DFT results

| formula | symmetry | method | mean electron effective mass [electron masses] |
|---|---|---|---|
| Ca2PbZrO6 | Fm-3m, cubic | LAK | 0.39 |